First-principles data

formula; case; method; shortest hydrogen bond (O-H···O, from the adsorbate's H to the acceptor) [Å]; largest change in O-H bond length on adsorption [Å]; largest change in O-O bond length on adsorption [Å]
α-cristobalite SiO2(101) with 4.9 Si-CH3 per nm² and adsorbed H2O2; molecular adsorption, coverage 0.61 nm⁻²; r2SCAN+rVV10; 1.92; 0.010; -0.003